DFT results

fluorinated monoclinic HfO2(-111), with 18.3 F per nm², top Hf atom (originally bonded to already come out onto the surface, 6.3 Å from its site, and has 6 F) carrying 2 PMe3, in a rebuilt form of the surface, 1.31 nm² cell / r²SCAN+rVV10 (remark: a state may be metastable; the surface has many rebuilt forms, and lower ones may exist; the surface is metastable, as it has a lower form) / Bader charge of the Hf atom: 2.69 e / total Bader charge of the ligands: 0.46 e / outward displacement of the Hf atom: -0.09 Å / length of the Hf atom's shortest bond to the surface: 2.12 Å / number of the Hf atom's remaining bonds to the surface: 3
chlorinated monoclinic HfO2(-111), with 9.2 Cl per nm², top Hf atom (originally bonded to 4 O and 3 Cl) carrying 4 Br (the surface has 4 Cl fewer), 1.31 nm² cell / r²SCAN+rVV10 (remark: includes the strain of a crowded layer) / Bader charge of the Hf atom: 2.37 e / total Bader charge of the ligands: -2.33 e / outward displacement of the Hf atom: 2.76 Å / length of the Hf atom's shortest bond to the surface: 2.09 Å / number of the Hf atom's remaining bonds to the surface: 2
glassy HfF4, top Hf atom (originally bonded to 6 F) carrying 1 CH3 (the surface has 1 F fewer), surface unit cell of 1.39 nm² / r²SCAN+rVV10 (remark: one site of one small amorphous model) / Bader charge of the Hf atom: 2.75 e / total Bader charge of the ligands: -0.50 e / outward displacement of the Hf atom: 0.03 Å / length of the Hf atom's shortest bond to the surface: 2.06 Å / number of the Hf atom's remaining bonds to the surface: 4